Calculated properties

compound; symmetry; functional; remark; result
arsenopyrite-type FeSbS; -; r²SCAN; the crystal is unstable; ΔE_rxn for S(s) loss 0.76 eV per S atom
Rh2AgS4; Fd-3m, cubic; r²SCAN; the crystal is unstable; ΔE_rxn for S(s) loss 0.04 eV per S atom
yttrium disulfide; C2/m, monoclinic; r²SCANh; -; ΔE_rxn for S(s) loss -0.014 eV per S atom
thallium indium disulfide-III; -; r²SCAN; -; "ΔE_rxn for S(s) loss 1.37 eV per S atom; first-step mass loss due to S release 2.4 %"
LaPS; Pnma; r²SCAN; -; "ΔE_rxn for S(s) loss 2.06 eV per S atom; first-step mass loss due to S release 15.9 %"
LiKS; P4/nmm, tetragonal; r²SCAN; -; "ΔE_rxn for S(s) loss 4.03 eV per S atom; first-step mass loss due to S release 20.5 %"
ordered AgTe0.5S1.5; Cc, monoclinic; r²SCAN; -; "ΔE_rxn for S(s) loss 0.08 eV per S atom; first-step mass loss due to S release 21.9 %"